Calculations on F substituting for O (site 1 of 3) in YIrO5 (space group C2/c) (1 in 20) with HSE06 hybrid DFT yield a density of states N(E) averaged over approximately EF ± 0.4 eV of 0.280 states/eV per atom.
Calculations on a neutral oxygen vacancy (4-fold site) in TiBi2FeO6 (space group #146) (supercell of 30 atoms) with DFT (PBEsol) yield a density of states N(E) averaged over approximately EF ± 0.4 eV of 0.313 states/eV per atom, a spin polarization near EF of -94.65 %, a net magnetic moment of the simulation cell (spin only) of 12 μB and a maximum local spin moment of 3.530 μB.
Calculations on Hf2ZnC (space group #194) with optPBE-vdW yield a density of states N(E) averaged over approximately EF ± 0.4 eV of 0.596 states/eV per atom.
With r2SCAN meta-GGA, we obtain for a neutral silver vacancy in Pd2AgB (space group #160) (supercell of 28 atoms) a density of states N(E) averaged over approximately EF ± 0.4 eV of 0.236 states/eV per atom.
Calculations on TaMo2ReSe8 (space group #25) with r²SCAN+rVV10 yield a density of states N(E) averaged over approximately EF ± 0.4 eV of 0.388 states/eV per atom, a spin polarization near EF of 5.14 % and a maximum local spin moment of 0.310 μB.
Calculations on CaCu5-type NdPt5 with r²SCAN-L yield a density of states N(E) averaged over approximately EF ± 0.4 eV of 1.128 states/eV per atom, a spin polarization near EF of 45.13 % and a maximum local spin moment of 3.065 μB.
With AM05, we obtain for HfTaN2 (space group P-3m1) a density of states N(E) averaged over approximately EF ± 0.4 eV of 0.422 states/eV per atom.
With DFT (PBEsol), we obtain for ordered Ta0.5Nb0.5C (space group #160) a density of states N(E) averaged over approximately EF ± 0.4 eV of 0.340 states/eV per atom.
With r2SCAN meta-GGA, we obtain for bismuth replacing aluminum in B2 PdAl (space group #221) (1 in every 16 substituted) a density of states N(E) averaged over approximately EF ± 0.4 eV of 0.310 states/eV per atom.
With optB86b-vdW, we obtain for In substituting for Ga in Ti6Ga2P (space group P-62m) (1 in 6) a density of states N(E) averaged over approximately EF ± 0.4 eV of 1.020 states/eV per atom.
With DFT (PBEsol), we obtain for neutral hydrogen in an interstitial position in LaY4Se5 (space group #166) (supercell of 30 atoms) a density of states N(E) averaged over approximately EF ± 0.4 eV of 0.464 states/eV per atom.
With HSE06 hybrid DFT, we obtain for a neutral silver vacancy in AgSn2GeAs4 (space group #121) (supercell of 32 atoms) a density of states N(E) averaged over approximately EF ± 0.4 eV of 0.278 states/eV per atom.
With HSE06 hybrid DFT, we obtain for the neutral sulfur self-interstitial in CuPS (space group #62) (supercell of 24 atoms) a density of states N(E) averaged over approximately EF ± 0.4 eV of 0.010 states/eV per atom.
Calculations on the neutral titanium self-interstitial in Zr2TiN (space group #71) (supercell of 36 atoms) with HSE06 hybrid DFT yield a density of states N(E) averaged over approximately EF ± 0.4 eV of 0.504 states/eV per atom.
Calculations on a neutral indium vacancy in Hf3InN (space group #63) (supercell of 30 atoms) with r²SCAN+D3(BJ)-ATM yield a density of states N(E) averaged over approximately EF ± 0.4 eV of 0.514 states/eV per atom.
With TM, we obtain for PdAu7 (space group #225) a density of states N(E) averaged over approximately EF ± 0.4 eV of 0.280 states/eV per atom.
With HSE06 hybrid DFT, we obtain for NiAuAgIn2 (space group #156) a density of states N(E) averaged over approximately EF ± 0.4 eV of 0.383 states/eV per atom.
Calculations on a neutral copper vacancy (site 1 of 2) in Ag3Cu4 (space group #146) (supercell of 28 atoms) with DFT (PBEsol) yield a density of states N(E) averaged over approximately EF ± 0.4 eV of 0.291 states/eV per atom.
Calculations on HfNi2Si2 (space group #139) with r²SCAN+rVV10+SOC yield a density of states N(E) averaged over approximately EF ± 0.4 eV of 0.539 states/eV per atom.
With optB88-vdW, we obtain for a neutral carbon vacancy in HfZrCGe (space group #187) (supercell of 32 atoms) a density of states N(E) averaged over approximately EF ± 0.4 eV of 0.445 states/eV per atom.
With DFT (PBEsol), we obtain for iron replacing platinum in TiNb2Pt (space group #131) (1 in every 8 substituted) a density of states N(E) averaged over approximately EF ± 0.4 eV of 0.860 states/eV per atom.
Calculations on neutral titanium on the tungsten site (next to 8 W) in TiW3 (space group #225) (supercell of 32 atoms) with HSE06 hybrid DFT yield a density of states N(E) averaged over approximately EF ± 0.4 eV of 0.768 states/eV per atom.
Calculations on Ti5NbC3N3 (space group P3m1) with r²SCAN+D3(BJ)-ATM yield a density of states N(E) averaged over approximately EF ± 0.4 eV of 0.330 states/eV per atom.
With TM, we obtain for iron replacing vanadium (site 1 of 3) in TaV3Ga2C2 (space group #156) (with 8.33% iron) a density of states N(E) averaged over approximately EF ± 0.4 eV of 0.555 states/eV per atom, a spin polarization near EF of -2.11 % and a maximum local spin moment of 1.909 μB.